{"compound": "monoclinic Au₂Pd", "space_group": "C2/m", "method": "LDA", "computed energy band gap [eV]": 0.00}